Simulation summary

r2SCAN+rVV10 gives Cs3BiCl6 [P21/c] a net moment of 0.0 μB/atom.

r2SCAN+D4 gives ThTeF2 [Pmc2_1] a net moment of 0.0 μB/atom.

DFT-r2SCAN predicts that Ti4Cd5N3 [P-3m1] has a net moment of 0.0 μB/atom.

DFT-r2SCAN gives DyPaO4 [P4/mmm] (remark: 4f moments left out) a net moment of 0.0 μB/atom.

DFT-r2SCAN gives Ho2RuPt [I4/mmm] (remark: 4f moments left out) a net moment of 0.0 μB/atom.

DFT-r2SCAN predicts that ErMgGa [P-62m] (remark: 4f moments left out) has a net moment of 0.0 μB/atom.

r2SCAN+rVV10 gives half-Heusler LiMgBi [F-43m] a net moment of 0.0 μB/atom.

r2SCAN+rVV10 predicts that CaPb2O5 [C2/c] has a net moment of 0.0 μB/atom.

r2SCAN+rVV10 predicts that SrRuP [P4/nmm] has a net moment of 0.0 μB/atom.

DFT-r2SCAN predicts that Ni2Pa3B2N3 [I4/mmm] (remark: the magnetic order is undecided) has a net moment of 0.1 μB/atom.

DFT-r2SCAN predicts that CsCl-type YPd has a net moment of 0.0 μB/atom.

DFT-r2SCAN gives cubic perovskite AgMgF3 a net moment of 0.0 μB/atom.

r2SCAN+rVV10 predicts that AlTaO4 [I41md] has a net moment of 0.0 μB/atom.

DFT-r2SCAN predicts that RbCu3S2 [C2/m] has a net moment of 0.0 μB/atom.

DFT-r2SCAN predicts that HfVCrGa4 [I-4m2] has a net moment of 0.0 μB/atom.

DFT-r2SCAN gives CsNdNb2O7 [Pmc21] (remark: 4f moments left out) a net moment of 0.0 μB/atom.

DFT-r2SCAN predicts that TaRhGe [Pnma] has a net moment of 0.0 μB/atom.

DFT-r2SCAN predicts that barium sulphate [I-42m] has a net moment of 0.0 μB/atom.

DFT-PBE predicts that AcPdBiTe [P4/nmm] has a net moment of 0.0 μB/atom.

r2SCAN+rVV10 predicts that NiPdIn2 [Fm-3m] has a net moment of 0.0 μB/atom.

DFT-r2SCAN gives NaLuO2 [P6_3mc] a net moment of 0.0 μB/atom.

DFT-r2SCAN predicts that CdPbSb2As4P8 [Pnma] has a net moment of 0.0 μB/atom.

r2SCAN+rVV10 gives CaB2C2 [I4/mcm] a net moment of 0.0 μB/atom.

DFT-r2SCAN gives Zr3Mo2Al3B [P6_3/mcm] a net moment of 0.0 μB/atom.

DFT-r2SCAN gives Cu2GeS3 [Imm2] a net moment of 0.0 μB/atom.

DFT-r2SCAN predicts that TbBS3 [Pna2_1] (remark: 4f moments left out) has a net moment of 0.0 μB/atom.

DFT-PBE gives BaTaN2 [R-3m] a net moment of 0.0 μB/atom.

DFT-r2SCAN gives GdYAc2O6 [P2_1/c] (remark: the magnetic order is undecided) a net moment of 0.7 μB/atom.

DFT-r2SCAN gives Na5O(OH)3 [Cm] a net moment of 0.0 μB/atom.

DFT-r2SCAN predicts that BaPd2As2 [P4/mmm] has a net moment of 0.0 μB/atom.

DFT-r2SCAN gives AgS [Fm-3m] a net moment of 0.0 μB/atom.

DFT-PBE gives La2AgAu [Fm-3m] a net moment of 0.0 μB/atom.